Computed values

According to r2SCAN+rVV10, SrBi₂O₆ (space group P3̄1m) has a bulk elastic modulus of 87 GPa.
According to PBEsol, CaYNi₂Ga₂ (space group P4mm) has a bulk elastic modulus of 68 GPa.
According to r²SCAN, Ca3Cu12NiO16 (space group Fmm2) has a bulk elastic modulus of 161 GPa.
According to r2SCAN+rVV10, Sr4LaAsSe4 (space group I4/m) has a bulk elastic modulus of 50 GPa.
According to r²SCAN, Ag₂CrS₂F (space group P3̄m1) has a bulk elastic modulus of 85 GPa.
At the r2SCAN+rVV10 level, AlGeSe (space group R3̄m) shows a bulk elastic modulus of 38 GPa.
According to r²SCAN, HgRh2S4 (space group Fd-3m) has a bulk elastic modulus of 108 GPa.
According to r2SCAN+rVV10, BaLaH3O (space group P4/nmm) has a bulk elastic modulus of 54 GPa.